Simulation summary

formula & symmetry & case & method & remark & result & observed \\
\hline
monoclinic Sr2Ni6Sn & C2/m, #12 & -0.5% axial strain in the [100] direction & HSE03 & - & electronic DOS in a window of about ±0.2 eV centered on the Fermi energy 0.346 states/eV per atom; energy relative to the unstrained structure 0.013 meV/atom; longitudinal stress in uniaxial tension (+) or compression (−) -0.224 GPa & - \\
tetragonal Cu3In4Sn & P4mm, #99 & - & rev-vdW-DF2 & doubtful & electronic DOS in a window of about ±0.2 eV centered on the Fermi energy 0.349 states/eV per atom & - \\
dhcp cobalt & - & - & rev-vdW-DF2+SOC & - & electronic DOS in a window of about ±0.2 eV centered on the Fermi energy 0.931 states/eV per atom; largest local magnetic moment (spin contribution) 1.580 μ_B; max. abs. orbital moment on a single atom 0.065 μ_B & Co (phase not stated): ordered moment 1.71 μB (for Co, net of 3d and 4s parts, neutron diffraction) \\
D03 trimanganese silicide & - & - & DFT (LDA) & - & electronic DOS in a window of about ±0.2 eV centered on the Fermi energy 1.217 states/eV per atom; Fermi velocity averaged over the Fermi surface 1.729 10⁵ m/s; spin polarization ratio near the Fermi energy 50.65 %; largest local magnetic moment (spin contribution) 1.809 μ_B & ordered moment 1.7 μB (DO3, for Mn, B site, neutron diffraction) \\
monoclinic Y4Pt4Ga & C2/m, #12 & - & r2SCAN+rVV10 & - & electronic DOS in a window of about ±0.2 eV centered on the Fermi energy 0.573 states/eV per atom & - \\
tetragonal Rh8Ge & I4/mmm, #139 & (110) plane strained biaxially by +1.5% & DFT-PBEsol & - & electronic DOS in a window of about ±0.2 eV centered on the Fermi energy 1.453 states/eV per atom; energy relative to the unstrained structure 4.633 meV/atom; half-trace of the in-plane stress tensor (compression negative) 3.736 GPa & - \\
Zr4N3 & R3m & - & LAK & doubtful: the average over energy may be far from the value at the Fermi level itself, and can even change the other way & electronic DOS in a window of about ±0.2 eV centered on the Fermi energy 0.654 states/eV per atom & - \\
tetragonal YNiIn5 & P4/mmm, #123 & - & DFT-r2SCAN & - & electronic DOS in a window of about ±0.2 eV centered on the Fermi energy 0.431 states/eV per atom & - \\
monoclinic WVS4 & Cm, #8 & with the lattice vectors of WMoS4 & DFT (LDA) & - & electronic DOS in a window of about ±0.2 eV centered on the Fermi energy 0.487 states/eV per atom & - \\
tetragonal Np2Rh2Sn & P4/mbm, #127 & +3% axial strain in the [001] direction & DFT-PBEsol & - & electronic DOS in a window of about ±0.2 eV centered on the Fermi energy 2.763 states/eV per atom; spin polarization ratio near the Fermi energy 79.55 %; largest local magnetic moment (spin contribution) 3.363 μ_B; energy relative to the unstrained structure 3.520 meV/atom; longitudinal stress in uniaxial tension (+) or compression (−) 1.811 GPa & - \\
tetragonal CrPd2Ag & P4/mmm, #123 & P = 4 GPa & DFT-HSE06 & - & electronic DOS in a window of about ±0.2 eV centered on the Fermi energy 0.433 states/eV per atom; spin polarization ratio near the Fermi energy 51.20 %; largest local magnetic moment (spin contribution) 3.776 μ_B & - \\
orthorhombic TiRuNi3Ga3 & Amm2, #38 & - & OFR2 & - & electronic DOS in a window of about ±0.2 eV centered on the Fermi energy 0.633 states/eV per atom & - \\
AuCu & Pm-3m & -1.2% biaxial strain in the (001) plane & DFT-HSE06 & - & electronic DOS in a window of about ±0.2 eV centered on the Fermi energy 0.231 states/eV per atom; Fermi velocity averaged over the Fermi surface 15.46 10⁵ m/s & - \\
monoclinic Na4NiO4 & C2/m, #12 & - & r2SCAN+SOC & - & electronic DOS in a window of about ±0.2 eV centered on the Fermi energy 0.296 states/eV per atom; largest local magnetic moment (spin contribution) 0.955 μ_B; max. abs. orbital moment on a single atom 0.082 μ_B & - \\
monoclinic Ag7Zn3 & C2/m, #12 & (001) plane strained biaxially by -3% & DFT-HSE06 & - & electronic DOS in a window of about ±0.2 eV centered on the Fermi energy 0.230 states/eV per atom; energy relative to the unstrained structure 9.889 meV/atom; half-trace of the in-plane stress tensor (compression negative) -2.884 GPa & - \\
Zr3Sn3Ta2N2 & Fmmm & - & DFT-PBEsol & - & electronic DOS in a window of about ±0.2 eV centered on the Fermi energy 0.560 states/eV per atom; G_VRH 63.28 GPa; Young's modulus (Voigt–Reuss–Hill average) 164.8 GPa; Poisson's ratio from the Hill-averaged bulk and shear moduli 0.303; polycrystalline longitudinal sound velocity 4.869 km/s; transverse elastic wave velocity in the polycrystal 2.591 km/s & - \\